{"formula": "AuCuMgY", "sg": "F-43m", "xc": "r²SCAN", "E_f [eV atom⁻¹]": -0.5}
{"formula": "HfO4V", "sg": "P2_1/c", "xc": "PBEsol", "E_f [eV atom⁻¹]": -2.9}
{"formula": "GeO8SiZr2", "sg": "I-4m2", "xc": "BLYP", "E_f [eV atom⁻¹]": -2.9}
{"formula": "Al10AsP7Sb2", "sg": "Pm", "xc": "r²SCAN", "remark": "doubtful: it includes the strain energy of another functional's geometry", "E_f [eV atom⁻¹]": -0.3}
{"formula": "Cd2SeTe", "sg": "Pmc2_1", "xc": "vdW-DF3-opt1", "remark": "doubtful: it includes the strain energy of another functional's geometry", "E_f [eV atom⁻¹]": -0.5}
{"formula": "AlRu6Ti5", "sg": "Immm", "xc": "r²SCAN+SOC", "remark": "doubtful: it includes the strain energy of another functional's geometry", "E_f [eV atom⁻¹]": -0.9}
{"formula": "MoTi5", "sg": "P-1", "xc": "optPBE-vdW", "remark": "doubtful: it includes the strain energy of another functional's geometry", "E_f [eV atom⁻¹]": 0.0}
{"formula": "GeLa3Pd3", "sg": "Imm2", "xc": "HSE06", "remark": "doubtful: it includes the strain energy of another functional's geometry", "E_f [eV atom⁻¹]": -1.0}
{"formula": "MnTaTi", "sg": "I4mm", "xc": "BEEF-vdW", "remark": "doubtful: it includes the strain energy of another functional's geometry", "E_f [eV atom⁻¹]": -0.2}
{"formula": "W2N3", "sg": "P63/mmc", "case": "sheet, 1 layer", "xc": "optB88-vdW", "remark": "doubtful: it includes the strain energy of another functional's geometry", "E_f [eV atom⁻¹]": -0.2}
{"formula": "AlC2HfTa2", "sg": "P6_3/mmc", "xc": "vdW-DF-cx", "E_f [eV atom⁻¹]": -0.8}
{"formula": "Cl6Cs2Th", "sg": "Fm-3m", "xc": "r²SCAN+rVV10", "E_f [eV atom⁻¹]": -2.5, "experiment": "Cl6Cs2Th (P-3m1): formation enthalpy -508.7 kcal/mol (298 K, solution calorimetry)"}
{"formula": "AsAu3Ba6Sb2", "sg": "Immm", "xc": "r²SCAN+D4", "E_f [eV atom⁻¹]": -1.1}
{"formula": "CaO4Sr3", "sg": "Pm-3m", "xc": "rSCAN", "E_f [eV atom⁻¹]": -3.0}
{"formula": "Ge4NiPt3Ti4", "sg": "P-43m", "xc": "r²SCAN+rVV10", "E_f [eV atom⁻¹]": -0.9}
{"formula": "PtCu4", "sg": "I4/mmm", "xc": "PBEsol", "E_f [eV atom⁻¹]": -0.1}